An O atom (bonded to 1 In, 1 Ga and 1 Zn at 1.77 to 2.09 Å) in a-InGaZnO₄ at a low density of 5.24 g/cm³ (pristine, quenched model 2) was studied in HSE06 on r2SCAN geometries (remark: such values missed their lab check; a learned potential made the glass), where its quadrupole coupling C_Q of ¹⁷O equals 4.55 MHz.
The adsorbed product of the step O-HfCl(OH)2* + H2O → O-Hf(OH)3* + HCl (earlier: HfCl4 binds at O-H and loses Cl as HCl, then H2O replaces the grafted group's Cl with OH, releasing HCl (twice)) on α-cristobalite SiO₂ (101) with silanol number αOH = 4.9 nm⁻² (single silanols) (surface coverage 0.61 nm⁻²) was studied in r2SCAN on r2SCAN+rVV10 geometries (remark: the product may have lower forms), where its shift of the vacuum level by the adsorbate (relative to the adsorbate-free surface) equals -0.49 eV.